Calculated properties

Q: What does transition-state theory on HSE06-D3(BJ)//r2SCAN+rVV10 with a CCSD(T) cluster correction give for the etch step (*O)3SiF + H2(g) → (*O)2SiHF + *OH (H2 breaking the Si-O back bond) on a-SiO2 surface with OH coverage of 4.1 nm⁻² (at the silicon atom that originally has one 1.58 Å Si-F bond and 1.60, 1.61 and 1.63 Å Si-O bonds, losing the 1.63 Å bond, 1.45 nm² per cell) (remark: r2SCAN+rVV10 missed its lab check on barriers; one patch of a glass that a learned potential made; one site of one small amorphous model; the reference surface relaxed to a lower form; the surface is metastable, as it has a lower form)?
A: The log10 of the rate of crossing the barrier in s⁻¹ (from the gas at 1 Torr, per free site, 25 °C) is -41.2, the log10 of the rate of crossing the barrier in s⁻¹ (from the gas at 1 Torr, per free site, 250 °C) is -21.9 and the log10 of the rate of crossing the barrier in s⁻¹ (from the gas at 1 Torr, per free site, 600 °C) is -11.7.

Q: What does transition-state theory on HSE06-D3(BJ)//r2SCAN+rVV10 with a ωB97M-V cluster correction give for the reaction GeH3Cl(g) → GeH3* + Cl* (dissociative adsorption) at two bonded surface atoms (bare Si and bare Si) on otherwise H-covered Si(110) (1.25 nm² cell) (remark: r2SCAN+rVV10 missed its lab check on barriers)?
A: The log10 of the rate of crossing the barrier in s⁻¹ (from the gas at 1 Torr, per free site, 400 °C) is 4.5, the log10 of the rate of crossing the barrier in s⁻¹ (from the gas at 1 Torr, per free site, 600 °C) is 3.9, the log10 of the rate of crossing the barrier in s⁻¹ (from the gas at 1 Torr, per free site, 800 °C) is 3.5, the log10 of the rate of crossing the barrier in s⁻¹ (from the gas at 1 Torr, per free site, 1000 °C) is 3.3, the log10 of the rate constant of crossing the barrier in s⁻¹ (from the adsorbed state, 400 °C) is 11.1 and the log10 of the rate constant of crossing the barrier in s⁻¹ (from the adsorbed state, 600 °C) is 11.4.